First-principles data

According to SevenNet-l3i5 (machine-learned potential), a (001) slab of cassiterite (SnO$_{2}$) (film thickness 8.0 Å) has an E$_{surf}$ of 1.83 J/m². At the GGA-PBEsol level, the (100) surface of Nb2CN in Imm2 (6.0 Å film) (remark: doubtful: it includes the strain energy of another functional's geometry) shows an E$_{surf}$ of 3.08 J/m². At the GGA-PBE level, a (10$\bar{1}$0) slab of WTiN$_{2}$ in P$\bar{3}$m1 (film thickness 4.9 Å) shows an E$_{surf}$ of 1.92 J/m². According to GGA-PBEsol, a (001) slab of Hf$_{2}$NbN$_{3}$ in Immm (film thickness 19.0 Å) has an E$_{surf}$ of 2.95 J/m². According to r²SCAN, a (100) slab of ferroelectric orthorhombic HfO$_{2}$ (film thickness 10.4 Å) (remark: doubtful: it includes the strain energy of another functional's geometry) has an E$_{surf}$ of 1.58 J/m². At the r²SCAN level, a (100) slab of LaNiBN in P4/nmm (film thickness 3.8 Å) (remark: doubtful: it includes the strain energy of another functional's geometry) shows an E$_{surf}$ of 1.56 J/m². At the r²SCAN level, a (100) slab of cubic GeTe in Fm$\bar{3}$m (film thickness 6.0 Å) (remark: doubtful: it includes the strain energy of another functional's geometry) shows an E$_{surf}$ of 0.11 J/m². According to LDA, a (100) slab of Ga$_{2}$Al$_{3}$As$_{5}$ in Imm2 (film thickness 8.1 Å) (remark: doubtful: it includes the strain energy of another functional's geometry) has an E$_{surf}$ of 0.85 J/m². At the PET-OMat-S (machine-learned potential) level, the (111) surface of bcc Fe in Im-3m (11.3 Å film) shows an E$_{surf}$ of 2.77 J/m². In the lab, Fe (Im-3m) shows a mean surface energy of 2.1 J/m² (generally measured just below the melting point). At the WC level, a (100) slab of PVO$_{4}$ in I$\bar{4}$ (film thickness 5.2 Å) (remark: doubtful: it includes the strain energy of another functional's geometry) shows an E$_{surf}$ of 0.31 J/m². According to GGA-PBEsol, the (11-20) surface of GeSiC in P3m1 (9.9 Å film) has an E$_{surf}$ of 1.04 J/m². At the r²SCAN level, the (100) surface of D022 TiAl3 in I4/mmm (5.7 Å film) (remark: doubtful: it includes the strain energy of another functional's geometry) shows an E$_{surf}$ of 1.97 J/m². According to GGA-PBE, a (0001) slab of corundum-type In$_{2}$O$_{3}$ in R$\bar{3}$c (film thickness 4.8 Å) (remark: doubtful: it includes the strain energy of another functional's geometry) has an E$_{surf}$ of 1.14 J/m². At the GGA-PBE level, the (010) Ge4SSeTe2 surface in Cm (10.0 Å film) (remark: doubtful: it includes the strain energy of another functional's geometry) shows an E$_{surf}$ of 0.23 J/m². At the GGA-PBE level, the (11-20) surface of Mg2HgZnTe4 in R3m (9.1 Å film) shows an E$_{surf}$ of 0.21 J/m². According to PET-MAD-S 1.6 (machine-learned potential), a (100) slab of TaWO$_{4}$ in Cmmm (film thickness 10.5 Å) has an E$_{surf}$ of 1.70 J/m². According to SCC-DFTB (tight binding), a (0001) slab of Ag in R$\bar{3}$m (film thickness 21.3 Å) has an E$_{surf}$ of 1.08 J/m². Measurements on Ag (Fm-3m) find a mean surface energy of 1.13 J/m². At the PET-OMAD-S (machine-learned potential) level, a (001) slab of Si$_{2}$C in Fd$\bar{3}$m (film thickness 8.1 Å) shows an E$_{surf}$ of 0.91 J/m². At the WC level, a (001) slab of galena (PbS) (film thickness 14.8 Å) (remark: doubtful: it includes the strain energy of another functional's geometry) shows an E$_{surf}$ of 0.26 J/m². According to GGA-PBE, a (001) slab of D1a MoNi$_{4}$ (film thickness 7.0 Å) (remark: doubtful: it includes the strain energy of another functional's geometry) has an E$_{surf}$ of 2.51 J/m². At the r²SCAN level, a (110) slab of IrCu in P4/mmm (film thickness 11.3 Å) (remark: doubtful: it includes the strain energy of another functional's geometry) shows an E$_{surf}$ of 2.32 J/m². At the GGA-PBE level, a (110) slab of Ta$_{2}$GaAl in Pmmm (film thickness 7.0 Å) (remark: doubtful: it includes the strain energy of another functional's geometry) shows an E$_{surf}$ of 1.72 J/m². At the GGA-PBE level, a (001) slab of Hf$_{2}$ZrC$_{3}$ in Immm (film thickness 9.9 Å) shows an E$_{surf}$ of 3.56 J/m². At the PBE+D3(BJ) level, a (11$\bar{2}$0) slab of In$_{2}$NAs in P3m1 (film thickness 5.8 Å) (remark: doubtful: it includes the strain energy of another functional's geometry) shows an E$_{surf}$ of 0.60 J/m². According to r²SCAN, the (001) surface of MoTe2 in Pa-3 (13.5 Å film) (remark: doubtful: it includes the strain energy of another functional's geometry) has an E$_{surf}$ of 0.45 J/m². According to EAM (force field), a (010) slab of WMo$_{2}$ in Cmmm (film thickness 6.6 Å) has an E$_{surf}$ of 2.46 J/m². According to LDA, the (100) surface of C54 TiGe2 in Fddd (4.9 Å film) has an E$_{surf}$ of 1.26 J/m². At the GGA-PBEsol level, a (010) slab of TiMoCo$_{2}$Si$_{2}$ in Pmc2$_{1}$ (film thickness 20.6 Å) shows an E$_{surf}$ of 3.15 J/m². According to PET-MAD-S 1.6 (machine-learned potential), the (11-20) surface of YLuO3 in P63/mmc (5.5 Å film) has an E$_{surf}$ of 1.55 J/m². According to PBE+D3(BJ), the (11-20) surface of InAl4P5 in R3m (5.9 Å film) (remark: doubtful: it includes the strain energy of another functional's geometry) has an E$_{surf}$ of 1.12 J/m². According to RPBE, a (11$\bar{2}$0) slab of ZnSiN$_{2}$ in R$\bar{3}$m (film thickness 5.6 Å) (remark: doubtful: it includes the strain energy of another functional's geometry) has an E$_{surf}$ of 1.35 J/m². At the RPBE level, the (001) surface of rutile-type ZrO2 in P42/mnm (9.7 Å film) (remark: doubtful: it includes the strain energy of another functional's geometry) shows an E$_{surf}$ of 1.29 J/m². When ZrO2 (monoclinic, P21/c) is measured, the mean surface energy is 2.9 J/m² (surface enthalpy, hydrated surface, averaged over facets, calorimetry on nanoparticles).